{"formula": "CsZnIrCl6", "sg": "P312", "xc": "HLE17", "remark": "doubtful", "conduction-band effective mass [m₀]": 5.24}
{"formula": "Ni2GaS3", "sg": "Cm", "xc": "DFT (r2SCAN)", "lattice parameter along the a axis [angstrom]": 6.214, "b [angstrom]": 10.73, "c-axis lattice parameter [angstrom]": 6.155, "density [g/cm^3]": 4.778, "nearest-neighbor distance averaged over all atoms [angstrom]": 2.178, "cell angle beta (conventional cell) [deg]": 106.3}
{"formula": "Ni4AgCu", "sg": "Amm2", "xc": "HISS", "calculated E_gap [eV]": 0.00}
{"formula": "Nb3CrAl2C2", "sg": "P3m1", "xc": "MS0", "electronic density of states near the Fermi level (within about 0.2 eV) [states/eV per atom]": 0.373}
{"formula": "Mg5Ag6Pb", "sg": "Immm", "xc": "PET-MAD-S 1.6 (machine-learned potential)", "Hill shear modulus [GPa]": 20.11, "isotropic Young's modulus in the Voigt–Reuss–Hill (VRH) scheme [GPa]": 54.76, "isotropic Poisson ratio (VRH)": 0.361, "polycrystalline longitudinal sound velocity [km/s]": 3.596, "transverse acoustic velocity vT in polycrystalline form [km/s]": 1.676, "Debye temperature from elastic constants [K]": 211.1}
{"formula": "MnFe2PtNi2", "sg": "P4mm", "case": "+2% biaxial strain in the (001) plane", "xc": "DFT (PBEsol)", "remark": "doubtful", "perpendicular strain ε⊥ along the (001) normal [%]": -2.253}
{"formula": "HfTa2W8", "sg": "C2/m", "xc": "DFT (r2SCAN)", "electronic density of states near the Fermi level (within about 0.4 eV) [states/eV per atom]": 0.502, "Hill shear modulus [GPa]": 106.0, "isotropic Young's modulus in the Voigt–Reuss–Hill (VRH) scheme [GPa]": 280.8, "isotropic Poisson ratio (VRH)": 0.325, "polycrystalline longitudinal sound velocity [km/s]": 4.721, "transverse acoustic velocity vT in polycrystalline form [km/s]": 2.405}
{"formula": "ordered Hg0.75Zn0.25Se", "sg": "Amm2", "case": "(100)-plane biaxial strain: +1.5%, cell clamped out of plane", "xc": "DFT (r2SCAN)", "E(ε) − E(0) [meV atom⁻¹]": 4.384, "mean in-plane stress (negative in compression) [GPa]": 1.695}
{"formula": "Ca2MnI6", "sg": "R-3", "xc": "PBEsol+U+SOC", "maximum local spin moment [Bohr magnetons]": 4.601, "highest atom-resolved orbital moment mL in absolute value [Bohr magnetons]": 0.010}
{"formula": "Hf2FeSi", "sg": "Cmcm", "xc": "DFT (r2SCAN)", "lattice parameter along the a axis [angstrom]": 3.326, "b [angstrom]": 19.07, "c-axis lattice parameter [angstrom]": 4.143, "density [g/cm^3]": 11.15, "nearest-neighbor distance averaged over all atoms [angstrom]": 2.580, "minimum distance from Fe to any other atom [angstrom]": 2.441}
{"formula": "PbC2O4", "sg": "C2/c", "case": "lattice fixed to that of SnC2O4", "xc": "r²SCAN+rVV10", "calculated E_gap [eV]": 3.18}
{"formula": "Pb7S5Se2", "sg": "R-3m", "xc": "DFT (r2SCAN)", "remark": "doubtful", "directional harmonic mean hole mass ⟨1/mh*⟩⁻¹ [m₀]": 0.154}